{"formula": "F-covered α-cristobalite SiO2(101) (F coverage = 4.9 nm⁻²)", "case": "C atom (bonded to 2 H, N and C; C-N 1.46 Å, C-C 1.53 Å; one of 3 alike) of intact adsorbed Hf(NEtMe)4, surface coverage 0.61 nm⁻²", "xc": "PBEsol ΔSCF on r²SCAN+rVV10 geometries", "remark": "not checked against measurements", "core-level C 1s binding-energy shift (relative to C bonded to 2 H, N and C in gaseous Hf(NEtMe)4) [eV]": 0.49}
{"formula": "ZnO (zinc oxide)", "sg": "P6_3mc, No. 186", "case": "wurtzite-type, compressed along [2-1-10] with transverse and shear stresses relaxed to zero", "xc": "r2SCAN meta-GGA", "remark": "past the first instability in r2SCAN", "lowest phonon frequency (over a small supercell's wavevectors without the translations, negative if imaginary, at 14% compressive strain) [THz]": 1.45, "lowest phonon frequency (over a small supercell's wavevectors without the translations, negative if imaginary, at 16% compressive strain) [THz]": 1.34, "lowest phonon frequency (over a small supercell's wavevectors without the translations, negative if imaginary, at 18% compressive strain) [THz]": 1.21, "lowest phonon frequency (over a small supercell's wavevectors without the translations, negative if imaginary, at 20% compressive strain) [THz]": 1.11, "lowest phonon frequency (over a small supercell's wavevectors without the translations, negative if imaginary, at 30% compressive strain) [THz]": -4.91}
{"formula": "β-Ga2O3 (010) surface without adsorbates", "case": "surface Ga atom (bonded to 3 O, and to I of the adsorbate; 0.1 Å below the adsorbate-free surface's top heavy atom; one of 2 alike) beside reacted SiH2I2 (split into SiH2 (on O) and 2 × I (on Ga)), surface coverage 0.73 nm⁻²", "xc": "PBEsol ΔSCF on r²SCAN+rVV10 geometries", "remark": "its lab check passed, but had no case like this; the surface is metastable, as it has a lower form; its calibration, in a metal, may not carry over; other products may be lower", "core-level Ga 2p3/2 binding energy (from the vacuum level of the adsorbate-free surface, calibrated to one measured line) [eV]": 1123.34}
{"formula": "Si", "sg": "Fd-3m", "case": "Ru on Si's site at the 30° Shockley partial, Burgers vector 1/6⟨112⟩, line along ⟨110⟩, glide plane (111), core structure: glide set, with its core atoms paired along the line, one defect per 15.4 Å of line", "xc": "HSE06 on r²SCAN geometries", "remark": "not checked against measurements", "most stable charge state (at the core, Fermi level at mid-gap) [e]": 0.00, "most stable charge state (in the bulk, Fermi level at mid-gap) [e]": 0.00, "transition level above the bulk valence band (0/-1, at the core) [eV]": 0.81, "transition level above the bulk valence band (-1/-2, at the core) [eV]": 1.05}
{"formula": "monoclinic HfO2", "sg": "P21/c", "case": "La on Hf's site next to W on Hf's site, charge -2, spin 3/2, about C1 symmetry, nucleus: O with 1 Hf at 2.02 Å, 1 W at 2.03 Å and 1 La at 2.24 Å, 2.03 Å from the atom with the most spin", "xc": "r²SCAN on HSE06 geometries", "quadrupole coupling eQVzz/h of ¹⁷O [MHz]": -2.69, "net spin on the atom (in its Voronoi cell) [electrons]": 0.107}
{"formula": "Ga vacancy near the interface between HfO2 and GaN(0001)", "case": "GaN side of interface 1, the Ga-face (0001) of GaN facing HfO2, 3.5 Å in, 4 N neighbours", "xc": "HSE06 hybrid DFT", "remark": "one site in one model; the defect moves or rebonds away from this site; includes a wider rearrangement of the stack; a broken-symmetry spin state; this method missed its lab check", "effective correlation energy U (charge +1) [eV]": -0.53}
{"formula": "gaseous AlH2(NMe2)", "case": "name: (dimethylamido)dihydridoaluminium", "xc": "G0W0@ωB97X-D3(BJ)//ωB97X-D3(BJ)", "binding energy of occupied level 1 (counted from the highest, with levels of like energy grouped) [eV]": 8.8}
{"formula": "wurtzite AlN", "case": "Zn-Zn pair (Zn_{Al}–Zn_{Al}), charge -1, spin 1/2, about Cs symmetry, nucleus: Al with 4 N at 1.87 to 1.91 Å, 4.36 Å from the atom with the most spin, mean of 2 alike", "xc": "HSE06 hybrid DFT", "remark": "the isotropic part lacks core polarization", "principal ²⁷Al hyperfine value (smallest in size) [MHz]": -3.04, "principal ²⁷Al hyperfine value (middle in size) [MHz]": -4.68, "principal ²⁷Al hyperfine value (largest in size) [MHz]": -4.88}
{"formula": "zero-bias MIM junction of FE ZrO2(001) (Pca2_1) with Ru(0001) on both sides", "case": "monodomain layer 8 cation planes thick, abrupt junctions, hcp Ru strained to be commensurate with it, P taken as the difference from cubic fluorite", "xc": "LDA on r²SCAN+rVV10 geometries", "remark": "not checked against measurements; the electrode is strained by up to 5.5%", "out-of-plane electric field in the film (negative if it opposes the polarization) [MV/cm]": 2.5}
{"formula": "prereaction complex for gas-phase formation of Hf(CH3S)I3 and HI from HfI4 and CH3SH by protonolysis", "case": "singlet spin state", "xc": "ωB97M-V//ωB97X-D3(BJ)", "remark": "not checked against measurements", "enthalpy at 298 K relative to the separated reactants [kJ/mol]": -57.2}
{"formula": "a 2-atom Mn cluster on a free monolayer of MoS2, with one top S in 16 missing", "case": "lowest form found, unreacted with the surface", "xc": "r²SCAN+rVV10", "remark": "this method missed its lab check; each separated part has a vacancy of its own; the flat form isn't level", "binding energy per atom against isolated adatoms (positive if bound) [eV]": -0.84, "energy to detach one atom as an isolated adatom [eV]": -1.67}
{"formula": "Pb-doped GaN (P63mc, 2.78% of Ga sites substituted, 1.2×10²¹ cm⁻³)", "case": "periodically repeated neutral dopants, lattice constants fixed at the undoped r2SCAN values, no SOC", "xc": "HSE06 on r²SCAN geometries", "remark": "not checked against measurements", "calculated band gap of the undoped host [eV]": 3.199, "calculated gap between the doped cell's filled and empty bands (at the sampled k-points) [eV]": 0.524}
{"formula": "α-quartz GeO2", "case": "P-Al pair (P_{Ge}–Al_{Ge}), charge +1, spin 1/2, about C1 symmetry, nucleus: O with 1 Ge at 1.83 Å and 1 Al at 1.85 Å, with the most spin", "xc": "HSE06 hybrid DFT", "remark": "HSE06, which gave the structure, may spread the hole too far", "isotropic ¹⁷O hyperfine coupling a [MHz]": -48.1, "axial ¹⁷O hyperfine coupling b (A∥ = a + 2b) [MHz]": -121, "quadrupole coupling eQVzz/h of ¹⁷O [MHz]": -12.2, "field-gradient asymmetry η": 0.80, "net spin on the atom (in its Voronoi cell) [electrons]": 0.806, "net s spin on the atom (in its PAW sphere) [electrons]": 0.012}
{"formula": "t-phase HfO2 (space group P42/nmc) with 6.25 cation% Ba and 6.25 cation% W", "case": "σ = 0, single SQS configuration, Hf28Ba2W2O64", "xc": "HSE06 hybrid DFT", "remark": "not checked against measurements; the tetragonal cell is distorted, and is tetragonal only on average", "shortest edge of the pseudocubic cell [Å]": 5.133, "middle edge of the pseudocubic cell [Å]": 5.148, "longest edge of the pseudocubic cell [Å]": 5.224}
{"formula": "dissociation of Ti(CH3)Cl3* into Ti(CH2)Cl3* and H* on the Si-terminated C54 TiSi2(111) surface precovered with 5.9 I atoms/nm²", "case": "1.36 nm² surface supercell", "xc": "rev-vdW-DF2", "remark": "this method missed its lab check on clean surfaces' barriers; an adsorbed state may be short-lived; the layer has a lower arrangement that the search missed; the surface itself rearranges", "activation barrier from the adsorbed reactant [eV]": 1.78}
{"formula": "second transition state of Si-Ge bond breaking during aqueous etching of SiGe with HF (modeled by the SiH2(GeH3)-GeH3 cluster)", "case": "4 further explicit waters, etchant at 1 mol/L, associative path; at this point: Si-Ge breaks", "xc": "ωB97M-V/SMD//B3LYP-D4", "Si-Ge Wiberg bond order (bond to the leaving group)": 0.45, "intrinsic atomic orbital charge on the central Si [e]": 0.77, "intrinsic atomic orbital charge on the leaving Ge [e]": -0.20}